First-principles data

crystal; space group; case; method; remark; result
Ni3Cu; Imm2; -; r2SCAN meta-GGA; -; magnetization M 0.44 μ_B/atom
RbScSeS; Pc; 2/2 SL; DFT (PBEsol); doubtful; CBM effective mass 0.75 m0
Fe3Ir4Cu; P4/mmm; -; MS-B86bl; not the ground state; magnetization M 0.81 μ_B/atom
La₂PdPtGe₄; C2/m; 2/2 SL; AM05; -; near-Fermi-level density of states (DOS, window half-width ≈ 0.4 eV) 0.398 states/eV per atom
LaYTa₂O₈; Cm; 1/1 SL; r2SCAN meta-GGA; -; theoretical band gap 3.86 eV
Hf2Sn2S7Te; Cm; -; DFT-LDA; -; near-Fermi-level density of states (DOS, window half-width ≈ 0.4 eV) 0.152 states/eV per atom
Mg2SnGeO6; C2/m; 1 + 1 superlattice; DFT-LDA; doubtful; hole effective mass (harmonic mean over directions) 1.925 m0
Ta₂MoWN₂; P2₁/m; 2/2 SL; PET-OMat-S (machine-learned potential); -; ΔHf -0.75 eV per atom
Cu₂InAlS₂TeSe; P1; 3/3 SL; r2SCAN meta-GGA; -; "theoretical density 4.960 g cm⁻³; average nearest-neighbor distance 2.367 Å; cell length a 5.649 Å; lattice parameter b 5.669 Å; c-axis lattice parameter 17.35 Å; average bond length from Se to its 4 closest atoms 2.493 Å"
GaSe; -; two-dimensional crystal, bilayer, 180° twist, Se above subsurface Se; HSE06+D3; -; conduction band minimum below the vacuum level 3.63 eV
AgNiIn₂; P6̄m2; -; r2SCAN meta-GGA; -; "theoretical density 8.978 g cm⁻³; average nearest-neighbor distance 2.727 Å; cell length a 3.137 Å; c-axis lattice parameter 8.596 Å; average bond length from Ni to its 6 closest atoms 2.639 Å"
MAX-phase V₂GaC; -; -; SCAN+rVV10; -; near-Fermi-level density of states (DOS, window half-width ≈ 0.4 eV) 0.565 states/eV per atom
Ba₂CuAgSb₂; P3̄m1; 2/2 SL; r2SCAN meta-GGA; -; "shear modulus (VRH average) 29.97 GPa; VRH Young's modulus 73.82 GPa; Poisson's ratio (Voigt–Reuss–Hill average) 0.232; polycrystalline longitudinal sound velocity 3.711 km/s; aggregate shear-wave velocity VS 2.194 km/s; θD^el 231.2 K"
Co₂Cu₃Pd₃; Pmmm; 1/1 SL; AM05; -; "near-Fermi-level density of states (DOS, window half-width ≈ 0.4 eV) 1.148 states/eV per atom; spin polarization P close to the Fermi level -71.90 %; maximum local spin moment 1.997 Bohr magnetons"
InSn; P6̄m2; 1/1 SL; vdW-DF3-opt1; -; near-Fermi-level density of states (DOS, window half-width ≈ 0.4 eV) 0.544 states/eV per atom
Pd₂NiPtSi₂; Pmm2; 3/3 SL; r²SCAN+rVV10; -; ΔHf -0.65 eV per atom